Simulation summary

formula	space group	system	theory	remark	base-10 logarithm of the solid solubility of hydrogen at 100 °C in atoms per matrix atom	base-10 logarithm of the solid solubility of hydrogen at 400 °C in atoms per matrix atom	base-10 logarithm of the solid solubility of hydrogen at 800 °C in atoms per matrix atom
tantalum disilicide (TaSi2)	#180	H_i center, at 1 bar H2, assuming no compound formation	r2SCAN+rVV10 on rescaled r2SCAN geometries	not checked against measurements	-17.0	-11.0	-8.3